According to PBEsol+D4, LiHF (C2/m) has a formation energy of -1.95 eV per atom. At the RPA@r2SCAN level, ordered Ba₀.₅Ca₀.₅TiO₃ (R3) shows a formation energy of -3.26 eV per atom. At the vdW-DF-cx level, ZnZr (P4/nmm) (remark: doubtful: it includes the strain energy of another functional's geometry) shows a formation energy of -0.18 eV per atom. According to r2SCAN meta-GGA, Mn₄Fe₃Ni (P4/mmm) has a formation energy of 0.08 eV per atom. As measured, CsNO2 (Pm-3m) has a formation enthalpy of -85 kcal/mol (298 K). According to DFT-LDA, CsNO₂ (cesium nitrite) (Imm2) has a formation energy of -1.16 eV per atom. At the HSE06+D3(BJ) level, SbSF (Pnma) shows a formation energy of -1.20 eV per atom. At the GGA-PBEsol level, ScHgZnAl (F-43m) shows a formation energy of -0.28 eV per atom. According to r2SCAN meta-GGA, TiPtGe (P-6m2) has a formation energy of -0.80 eV per atom. According to MACE-MPA-0 (machine-learned potential), V2AgGa (P4/mmm) has a formation energy of 0.09 eV per atom. At the HSE06 hybrid DFT level, Ca₂AlTaO₆ (R-3) shows a formation energy of -3.17 eV per atom. At the mBEEF level, LuAu4 (I4/mmm) shows a formation energy of -0.58 eV per atom. At the r2SCAN meta-GGA level, In₄NPAs₂ (P3m1) shows a formation energy of -0.14 eV per atom. According to PET-OMat-S (machine-learned potential), CaNiZn (Imma) has a formation energy of -0.23 eV per atom. According to MS2, HfSc₂Ru₃ (P4/mmm) (remark: doubtful: it includes the strain energy of another functional's geometry) has a formation energy of -0.65 eV per atom. According to GGA-PBEsol, ordered Cs₁.₅Rb₀.₅PdH₄ (P-4) has a formation energy of -0.32 eV per atom. According to DFT-LDA, MgAg2SnSe4 (I-42m) (remark: doubtful: it includes the strain energy of another functional's geometry) has a formation energy of -0.41 eV per atom. At the r2SCAN meta-GGA level, Ti₃Mn₃IrRh₂Sn₃ (Imm2) shows a formation energy of -0.41 eV per atom. At the r2SCAN+D3(BJ) level, ZnS2C2O6F6 (R-3) shows a formation energy of -1.60 eV per atom. In experiments on NiSi (Pnma), the formation enthalpy is -20.6 kcal/mol (298 K). At the MACE-MPA-0 (machine-learned potential) level, MnP-type nickel monosilicide (Pnma) shows a formation energy of -0.51 eV per atom. In experiments on BN (phase not stated), the formation enthalpy is -254 kJ/mol (298 K). According to rVV10, BN (boron nitride) (Fmm2) has a formation energy of -1.32 eV per atom. According to optB88-vdW, ordered Ga₀.₅Al₁.₅NP (P3m1) has a formation energy of -0.72 eV per atom. According to LAK, CuNbF₆ (Fm-3m) has a formation energy of -2.94 eV per atom. According to DFT-LDA, SrGeTeO₆ (P312) (remark: doubtful: it includes the strain energy of another functional's geometry) has a formation energy of -2.18 eV per atom. At the PET-OMat-S (machine-learned potential) level, HfAuCoZn (F-43m) (remark: not the ground state) shows a formation energy of -0.28 eV per atom.